Crystal	Space group	System	Method	Result
ScTaO4	Cmmm	-2.4% biaxial strain in the (001) plane	MACE-MPA-0 (machine-learned potential)	volume 12 Å³ per atom
WSSe	-	sheet, -2% biaxial strain in its plane	r2SCAN+SOC	energy relative to the unstrained cell 13.82 meV/atom; mean in-plane stress, positive in tension -3.752 N/m